Formula  Space group  Method  Shortest Ga–Ga bond length [Å]  Shortest Si–Si bond length [Å]  Minimum tantalum–silicon bond distance d_min [Å]
Ta4GaSi  P4/mcc  DFT-r2SCAN  2.54  2.54  2.61